* PbCd2Sb2 (P-3m1): r2SCAN+rVV10 enthalpy of formation -0.09 eV atom⁻¹
* SnGa3Au4Sr2 (P-4m2): r²SCAN enthalpy of formation -0.62 eV atom⁻¹